Computed values

DFT-r2SCAN gives the (100) W₂TaSi₆ surface [C2/m, #12] (15.8 Å thick) an average nearest-neighbor distance of 2.575 Å, a vertical distance between the film's topmost and bottommost nuclei of 14.28 Å and a shortest nearest-neighbor distance of 2.504 Å. DFT-PBE gives the (001) surface of CsGaS2-mC16 [C2/c] (16.6 Å film) an average nearest-neighbor distance of 2.625 Å, a vertical distance between the film's topmost and bottommost nuclei of 15.56 Å and a shortest nearest-neighbor distance of 2.141 Å. DFT-PBEsol gives the (0001) surface of low quartz (SiO₂) (5.5 Å thick) (remark: doubtful: the pseudopotential, basis or grid may have caused an error) an average nearest-neighbor distance of 1.586 Å and a shortest nearest-neighbor distance of 1.530 Å. DFT-PBEsol gives the (110) Cd₂SSe surface [P4/mmm, #123] (11.1 Å thick) an average nearest-neighbor distance of 2.690 Å, a vertical distance between the film's topmost and bottommost nuclei of 8.778 Å and a shortest nearest-neighbor distance of 2.597 Å. rev-vdW-DF2 gives a nanosheet of Ge₂SSe [Pm, #6] (thickness of 2 layers) an average nearest-neighbor distance of 2.479 Å, a thickness d from the bottommost to the topmost atom of 8.133 Å and an average layer spacing d_avg of 5.431 Å. DFT-PBEsol gives the (010) VNbC surface [P2₁/m, #11] (4.5 Å thick) an average nearest-neighbor distance of 2.020 Å, a vertical distance between the film's topmost and bottommost nuclei of 2.948 Å and a shortest nearest-neighbor distance of 1.994 Å. DFT-PBEsol gives the (112̄0) ZnMgO₂ surface [P3m1, #156] (9.8 Å thick) an average nearest-neighbor distance of 1.928 Å, a vertical distance between the film's topmost and bottommost nuclei of 8.239 Å and a shortest nearest-neighbor distance of 1.868 Å. DFT-PBE predicts that the (010) Ga₄PAs₂Sb surface [Cm, #8] (8.2 Å thick) has an average nearest-neighbor distance of 2.446 Å, a vertical distance between the film's topmost and bottommost nuclei of 7.184 Å and a shortest nearest-neighbor distance of 2.354 Å. PBE+D3(BJ) predicts that a nanosheet of CdPbTe₂ [R3m, #160] (thickness of 3 layers) has an average nearest-neighbor distance of 2.887 Å, a thickness d from the bottommost to the topmost atom of 22.11 Å and an average layer spacing d_avg of 8.370 Å. DFT (LDA) gives the (11-20) surface of Sn2Si3C2Ge3 [R3m] (5.6 Å film) an average nearest-neighbor distance of 2.125 Å, a vertical distance between the film's topmost and bottommost nuclei of 4.914 Å and a shortest nearest-neighbor distance of 1.514 Å. PBE+D3(BJ) predicts that a nanosheet of SnZrS₄ [P2/m, #10] (thickness of 2 layers) has an average nearest-neighbor distance of 2.554 Å, a thickness d from the bottommost to the topmost atom of 8.747 Å and an average layer spacing d_avg of 5.794 Å. DFT-PBE gives a sheet of BiSbSe3 an average nearest-neighbor distance of 2.851 Å, a thickness d from the bottommost to the topmost atom of 6.969 Å, an a-axis length of 7.153 Å, a b of 12.39 Å and an average distance from Se to its 3 nearest neighbors of 2.913 Å. DFT-PBE predicts that the (010) VTiO₄ surface [Cmmm, #65] (6.6 Å thick) has an average nearest-neighbor distance of 1.845 Å, a vertical distance between the film's topmost and bottommost nuclei of 5.883 Å and a shortest nearest-neighbor distance of 1.776 Å. DFT-PBEsol gives the (100) NiCoSi₄ surface [Pmmn, #59] (7.5 Å thick) an average nearest-neighbor distance of 2.299 Å, a vertical distance between the film's topmost and bottommost nuclei of 5.769 Å and a shortest nearest-neighbor distance of 2.276 Å. DFT-PBE predicts that the (100) AlSc₄N₅ surface [C2/m, #12] (13.6 Å thick) has an average nearest-neighbor distance of 2.096 Å, a vertical distance between the film's topmost and bottommost nuclei of 12.29 Å and a shortest nearest-neighbor distance of 1.882 Å. DFT (LDA) gives the (001) CuW surface [Cmme, #67] (8.0 Å thick) an average nearest-neighbor distance of 2.480 Å, a vertical distance between the film's topmost and bottommost nuclei of 5.742 Å and a shortest nearest-neighbor distance of 2.408 Å.